Computed values

Calculations on zinc-blende CdS with DFT-PBE yield a lattice parameter a of 5.916 Å, a crystallographic density Dx of 4.635 g/cm3, a ⟨dNN⟩ of 2.562 Å and a shortest distance between cadmium and a neighbouring atom of 2.562 Å. In the lab, it shows a = 5.82 Å (zincblende, 300 K) and a density of 4.82 g/cm³ (cubic). With DFT-PBEsol, we obtain for rhombohedral intermetallic Sc₄IrPtGa₂ (R-3m) (+1.6% biaxial strain in the (0001) plane) a lattice parameter a of 4.695 Å, a cell parameter along the c axis of 22.38 Å, a crystallographic density Dx of 8.239 g/cm3, a ⟨dNN⟩ of 2.781 Å, a minimum first-shell distance around Sc of 2.761 Å and a longest Sc bond length in the first coordination shell of 2.878 Å.